Task: estimate the the bands' velocities (r2SCAN, with PBEsol's spin-orbit correction) result for Sc3TlO in Pm-3m.
Answer: Drude plasma energy at the r2SCAN level, with any correction for the spin-orbit interaction 3.43 eV